{"compound": "rhombohedral AgSSeY", "space_group": "No. 160", "method": "DFT-LDA", "average electron effective mass [m_0]": 1.01}
{"compound": "rhombohedral AlGa3Mg2O8", "space_group": "No. 160", "method": "DFT (PBEsol)", "theoretical direct gap Eg,dir [eV]": 3.151}
{"compound": "AgCuZnGeS4", "space_group": "I-4", "method": "DFT (PBEsol)", "remark": "without LO-TO splitting", "highest Γ-point phonon frequency [cm^-1]": 362}
{"compound": "rhombohedral CrMn3Mo2", "space_group": "No. 166", "method": "DFT (PBEsol)", "lowest optical phonon frequency at Γ (imaginary shown as negative) [cm^-1]": 142.6}
{"compound": "stannite-type CdCu2Se4Sn", "system": "uniaxial [001] strain of +3%", "experiment": "unstrained CdCu2Se4Sn (tetragonal, I-42m): band gap 0.96 eV", "method": "HSE06 hybrid DFT", "theoretical Eg [eV]": 0.71}
{"compound": "cubic CuRhScSi", "space_group": "No. 216", "method": "LAK", "electronic density of states near the Fermi level (within about 0.2 eV) [states/eV per atom]": 0.507, "Fermi-surface average of vF [10⁵ m/s]": 4.499}
{"compound": "tetragonal In2N4ScY", "space_group": "No. 111", "method": "r2SCAN meta-GGA", "theoretical density [g/cm^3]": 5.468, "mean nearest-neighbour (NN) spacing [Å]": 2.144, "unit-cell edge length a [Å]": 5.069, "unit cell dimension c [Å]": 4.958, "average distance between Sc and its 4 nearest neighbours [Å]": 2.108, "average distance between In and its 4 nearest neighbours [Å]": 2.187}
{"compound": "ZrW2N3", "space_group": "R32", "method": "DFT (PBEsol)", "compression modulus [GPa]": 353}